{"formula": "Sc₂Ir₃Al (111)", "sg": "Cmmm", "xc": "DFT (PBEsol)", "surface energy [J/m2]": 2.30}
{"formula": "ZnNi₄O₅ (31-2)", "sg": "C2/m", "xc": "r2SCAN meta-GGA", "surface energy [J/m2]": 1.06}